First-principles data

Task: estimate the LAK ΔSCF on r2SCAN geometries result for a Zn atom (neighbours O at 1.80, 1.85 and 1.99 Å; nearest metal Zn at 2.85 Å; 2.4 Å from the defect) at an O vacancy (charge +2; the missing O was bonded to 2 In, 1 Ga and 1 Zn; nearest metals In at 2.3 Å, Zn at 2.4 Å, In at 2.4 Å, Ga at 2.7 Å and Zn at 3.2 Å) in InGaZnO4 (amorphous, quench rate = 3 K/ps) (remark: not checked against measurements; a learned potential made the glass; without the cell's charged background, about 0.2 eV higher per unit of positive charge).
Answer: Zn 2p core-level binding energy shift relative to the Zn average in the defect-free film 1.06 eV